DFT results

According to HISS, Nb11PdSe16 in Pm, no. 6 has an electronic density of states near the Fermi level (within about 0.4 eV) of 0.239 states/eV per atom.

According to r2SCAN meta-GGA, the (110) facet of MgPtCuIn in F-43m, no. 216 (4.5 Å thick) has an electronic density of states near the Fermi level (within about 0.2 eV) of 0.500 states/eV per atom.

At the r2SCAN meta-GGA level, a (100)-cut slab of Mg3Si2 (t ≈ 8 Å, outermost Mg atoms replaced with In) shows an electronic density of states near the Fermi level (within about 0.2 eV) of 0.275 states/eV per atom.

At the DFT-LDA level, a Mn substitutional on Mg (MnMg) (site 2 of 4) in Mg6CuGa in Amm2, no. 38 (on 1 of 24 sublattice sites) (remark: doubtful: it includes the strain energy of another functional's geometry) shows an energy of substitution of 1.14 eV.